p(2×1)-O/Mo(110) (0.5 ML, threefold hollow), surface Mo atom (bonded to 2 O and 10 Mo, and to I of the adsorbate; 1.2 Å below the adsorbate-free surface's top heavy atom; one of 2 alike) beside intact adsorbed HfI4, surface coverage 0.89 nm⁻² by r2SCAN ΔSCF on r2SCAN+rVV10 geometries (remark: its lab check passed, but had no case like this) => binding energy of the Mo 3d5/2 photoemission line (zero at the Fermi level, calibrated using one measured line) 228.18 eV, Mo 3d5/2 binding energy shift relative to the substrate peak 0.28 eV, initial-state contribution to the Mo 3d5/2 core-level shift relative to the substrate peak 0.34 eV, final-state contribution to the Mo 3d5/2 core-level shift relative to the substrate peak -0.06 eV
the aqueous equilibrium [LaF4(H2O)3]⁻ + F⁻ ⇌ [LaF5]²⁻ + 3 H2O by ωB97M-V/C-PCM//B3LYP-D4 with no outer waters (remark: the same calculation in ωB97M-V/SMD missed its lab check) => log10 of the association constant at 25 °C 10.8
reaction cod* → cyclo[CCH2CH2CHCHCH2CH2CH]* + H* on Ir(211), cod: 1,5-cyclooctadiene by optB88-vdW//rev-vdW-DF2 (remark: not checked against measurements) => surface reaction energy ΔE, each adsorbate in its own cell -0.26 eV
amorphous mixed oxide of indium, gallium and zinc in the atomic proportions 1:3:2, O atom (bonded to 2 Ga and 1 Zn; 2.49 Å from the defect) at an O vacancy holding one H (charge -1; as H on metal; the missing O was bonded to 2 Ga and 1 Zn; nearest metals Zn at 1.2 Å, Ga at 1.8 Å, Ga at 2.2 Å, Zn at 3.1 Å and Zn at 3.6 Å) by r2SCAN (remark: such values missed their lab check; a learned potential made the glass; metals trap two of the electrons, and in HSE06 such forms are almost never as stable as charge +1; includes a lasting rearrangement of the glass) => C_Q(¹⁷O) 5.94 MHz, asymmetry η_Q of the quadrupole coupling tensor 0.39